Computed values

With r2SCAN, we obtain for La3Ti4O12 (No. 155) a crystal density of 5.62 g/cm³, a ΔE vs. competing phases of 22 meV/atom, a cohesion energy of 6.96 eV per atom and a N(E_F) of 0.16 per eV per atom. Calculations on a tetragonal LaOCl (001)/tetragonal LaOBr (001) heterostructure with r²SCAN+rVV10 with HSE06 band edges yield a VBM of the film relative to the substrate of -0.440 eV and a CBM of the film relative to the substrate of 0.138 eV. Calculations on Fm-3m HfN(100) on Pm-3n Nb3Ge(100) with r²SCAN+rVV10 yield a work of interfacial separation of 2.74 J m⁻², a shortest interfacial contact distance of 2.13 Å and a contact potential difference of -1.47 eV. Calculations on a cubic BaS (100)/orthorhombic Rb2PtS2 (001) heterostructure with r²SCAN+rVV10 with HSE06 band edges yield a VBM of the film relative to the substrate of -1.51 eV and a CBM of the film relative to the substrate of -0.859 eV. Calculations on a film of orthorhombic CoB (110) on tetragonal Ba2SnO4 (001) with r²SCAN+rVV10 (remark: this method failed a lab check: work of separation) yield a work of interfacial separation of 1.23 J m⁻². Calculations on D022 trinickel aluminide with r2SCAN (remark: the magnetic order is undecided) yield a total magnetic moment per atom of 0.20 Bohr magnetons per atom. As measured, Ni3Al (Pm-3m) has a saturation moment per atom of 0.0563 μB (magnetization measurement). Calculations on a Ca3Bi/HfO2 gate stack with r2SCAN (remark: a learned potential made the glass) yield a Φ_m,vac (separated metal slab) of 2.93 eV. Calculations on a film of tetragonal ZrO2 (101) on orthorhombic Zn2SnO4 (101) [spinel (111)], coincidence cell 2 with r²SCAN+rVV10 yield a work of interfacial separation of 1.09 J m⁻², a shortest interfacial contact distance of 1.90 Å and a dipole potential step across the interface of 0.135 eV.